First-principles data

Task: estimate the LDA on r²SCAN+rVV10 geometries result for a substrate-free HfO2 film with a thickness of 6 cation layers, cut parallel to the (001) plane of the polar Pca21 crystal (polar direction [001], 1×2 periodicity, adsorbed F⁻ (positive face) and F substituting for lattice O (negative face), each at 1 per 52 Å² cell) (remark: not checked against measurements; includes the effect of the field from its faces' net charge).
Answer: surface excess energy per unit area, averaged over the top and bottom surfaces and referenced to the crystal and free HF and H2O at 0 K 1.729 J m⁻² and ΔE vs. bulk m-phase (P21/c) and free HF and H2O at 0 K 519.8 meV per cation

Task: estimate the LDA on r²SCAN+rVV10 geometries result for a free-standing (101) film of 8 cation layers cut from polar orthorhombic (Pca21) ZrO2 (polar axis c, with 5 H2O taken up on each face per 37 Å² cell) (remark: not checked against measurements; includes the effect of the field from its faces' net charge; it may have no barrier to the lower form; only metastable).
Answer: surface excess energy per unit area relative to the parent crystal and gaseous H2O at 0 K, averaged over both sides -1.192 J m⁻² and energy with respect to the bulk monoclinic (P21/c) phase and isolated H2O at 0 K -304.7 meV per cation

Task: estimate the LDA on r²SCAN+rVV10 geometries result for a substrate-free Hf0.5Zr0.5O2 film with a thickness of 8 cation layers, cut parallel to the (011) plane of the polar Pca21 crystal (polar axis c, Hf and Zr in alternate planes, at +3% biaxial strain, bare, faces named by its polarization as cut) (remark: not checked against measurements; the film left that phase as it relaxed, and what it became depends on the search).
Answer: slab excess energy over the equally strained bulk, divided by the combined area of both faces 1.508 J m⁻², E_rel (ref. bulk m-phase, P21/c, at zero strain) 615.3 meV per cation and vacuum level on the side the polarization points toward minus that on the opposite side 0.00 eV